Task: estimate the r2SCAN+rVV10 result for Ga2ZnSiAs4 (space group No. 121).
Answer: density 5.06 g/cm³, energy above competing phases 1 meV/atom and cohesive energy 3.45 eV/atom